Calculated properties

| compound | symmetry | case | functional | nearest-neighbor Br-C distance (charge state +3) [angstrom] | Br displacement from the ideal lattice site, charge state +3 [angstrom] | nearest-neighbor Br-C distance (charge state +2) [angstrom] | Br displacement from the ideal lattice site, charge state +2 [angstrom] | nearest-neighbor Br-C distance (charge state +1) [angstrom] | Br displacement from the ideal lattice site, charge state +1 [angstrom] |
|---|---|---|---|---|---|---|---|---|---|
| C | Fd-3m | Br on C's site | DD-RSH-CAM | 1.83 | 0.01 | 1.82 | 0.12 | 1.83 | 0.28 |